First-principles data

Formula	Space group	Case	Functional	Surface energy [J/m²]
PrNiH2	Cmcm	(010) surface	r2SCAN	0.77
CrB-type niobium monoboride	-	(130) slab	PBE	3.32